Simulation summary

| formula | system | method | remark | shortest Si–O bond length, q = +1 [Å] | off-center displacement of Si (charge state +1) [Å] | shortest Si–O bond length, q = -2 [Å] | off-center displacement of Si (charge state -2) [Å] |
|---|---|---|---|---|---|---|---|
| B-tantalum pentoxide | Si_O, 4e position, CN = 2 (Ta), average neighbour distance 1.91 Å | r2SCAN | this charge state isn't settled | 1.69 | 1.92 | 1.77 | 1.38 |